* monoclinic Mn5HgCl12 in C2/m: r2SCAN+U+rVV10 μ0M 0.14 T
* orthorhombic PtY2La in Pnma: DFT-r2SCAN μ0M 0.078 T, electron spin polarisation at εF 26 %
* orthorhombic Co5Y2B2 in Cmcm: DFT-r2SCAN μ0M 0.19 T, electron spin polarisation at εF -25 %
* triclinic C14H13ClCuN2O6 in P-1: r2SCAN+rVV10 μ0M 0.033 T
* monoclinic PuCa2NaO6 in P21/c: r2SCAN+U μ0M 0.086 T
* monoclinic Al3Fe7 in C2/m: DFT-r2SCAN μ0M 1.62 T, electron spin polarisation at εF -11 %
* hexagonal Zn3Fe2Hf3 in P-62m: DFT-r2SCAN μ0M 0.28 T, electron spin polarisation at εF 9 %
* Sr2PuS4 in Pbam: r2SCAN+rVV10 μ0M 0.25 T
* triclinic FeTi3Sn2P6O24 in P1: r2SCAN+U μ0M 0.099 T
* rhombohedral PtCu2CsCl8 in R-3: r2SCAN+U+rVV10 μ0M 0.040 T, electron spin polarisation at εF -100 %
* orthorhombic Ga2Co3Mn3 in Pmmm: DFT-r2SCAN μ0M 1.75 T, electron spin polarisation at εF -22 %
* monoclinic CrBaN3 in P21/m: DFT-r2SCAN μ0M 0.16 T, electron spin polarisation at εF 100 %